Calculated properties

Calculations on a neutral vacant Ru site (site 1 of 2) in Ru₂Pt₅AgAl₇ (Cm, No. 8) (45-atom supercell) with DFT (PBEsol) yield a DOS within ~0.4 eV of E_F of 0.559 states/eV per atom.
With SCAN+rVV10, we obtain for V substituting for Ag in alpha-AgGaO2 (R-3m) (1 in 7) (remark: doubtful: it includes the strain energy of another functional's geometry) a substitution energy E_sub of 0.0 eV.
With HSEsol, we obtain for a (101)-oriented W₄Ir₅Zn surface (P4/mmm, No. 123) (11.0 Å thick layer) a DOS within ~0.2 eV of E_F of 0.518 states/eV per atom.
With WC, we obtain for Zn substituting for Fe in Fe2TlSe2 (I4/mmm) (1 in 10) a total spin moment m_s of the cell of 30.76 μ_B and a highest spin moment of any atom of 3.124 μ_B.
With HSEsol, we obtain for a neutral vacant Cl site in Cs₂PtCl₂Br₂ (Pmm2, No. 25) (28-atom supercell) a computed maximum bandgap in the neighbourhood of the Fermi energy of 2.142 eV, a computed gap between the highest occupied and lowest unoccupied levels of 2.142 eV, a total spin moment m_s of the cell of 1 μ_B and a highest spin moment of any atom of 0.543 μ_B.
With DFT (r2SCAN), we obtain for Nb₂V₂N₅ (Cm, No. 8) a volume of 10 Å3/atom.
With r²SCAN+rVV10, we obtain for F incorporated on the O sublattice (site 1 of 2) in CdBi₂PbO₆ (R3, No. 146) (1 in every 24 substituted) (remark: doubtful: it includes the strain energy of another functional's geometry) a substitution energy E_sub of -1.0 eV.
With DFT (PBEsol), we obtain for CsRbNb₂N₄ (F4̄3m, No. 216) a conduction-band effective mass of 0.33 m_e.
Calculations on Mg₃Y₃RhCuZn (P3, No. 143) with hybrid DFT (HSE06) yield a DOS within ~0.4 eV of E_F of 0.658 states/eV per atom.
Calculations on Mn₃Ir₂Se₈ (C2/m, No. 12) with MACE-MPA-0 (machine-learned potential) (remark: not the ground state) yield a volume of 23 Å3/atom.
Calculations on a (100)-oriented lithia surface (P4₂/mnm, No. 136) (10.7 Å thick layer) with sX-LDA yield an ionization energy of 4.4 eV.
With HISS, we obtain for a (001)-oriented YIr₄Ge₆ surface (I4̄2m, No. 121) (8.9 Å thick layer) (remark: doubtful) a workfunction of 5.0 eV.